{"compound": "ordered InP0.4As0.6", "space_group": "Cm", "method": "r2SCAN", "remark": "without LO-TO splitting", "highest phonon wavenumber at q = 0 (without LO–TO splitting) [cm-1]": 319}